First-principles data

With RPBE//rev-vdW-DF2, we obtain for SiH3SiH2 adsorbed on a Ru(10-15) slab already carrying 2.4 Me-amd per nm² (1.69 nm² cell, Me-amd: N,N'-dimethylacetamidinate) (remark: the same calculation in rev-vdW-DF2 missed its lab check on clean surfaces; an adsorbate has partly split; an adsorbed state may be short-lived; the clean surface was searched harder than the layer; the clean surface's cell may differ in width) a change in adsorption energy from the clean surface (positive if weaker) of 1.59 eV.